Computed values

| Formula | Space group | Functional | Remark | Pugh ratio (K/G) | Speed of sound (longitudinal) [km/s] | Transverse acoustic velocity [km/s] | Average acoustic velocity [km/s] | Debye temperature θD [K] | Amorphous limit of the lattice thermal conductivity [W/m·K] |
|---|---|---|---|---|---|---|---|---|---|
| La3RhGa3Si2 | P-62m | r²SCAN | metallic, and in good metals electrons carry most of the heat | 1.90 | 4.47 | 2.49 | 2.77 | 295 | 0.67 |
| V4(P4O13)(PO4)(P2O7) | P-1 | r2SCAN+U | - | 1.94 | 7.27 | 4.02 | 4.48 | 574 | 1.6 |